Computed values

Within hybrid DFT (HSE06), the lithium–fluorine complex (Li_{Zn}–F_{i}) in IGZO [P2/m] (ordered alloy) (remark: Li_Zn–F_i(0) can rearrange into a lower defect; Li_Zn–F_i can rearrange into a lower defect) is found to have an ε(+1/0) − E_v of 0.25 eV, an E_c − ε(+1/0) of 2.73 eV, an ε(0/−1) − E_v of 0.94 eV and an E_c − ε(0/−1) of 2.04 eV.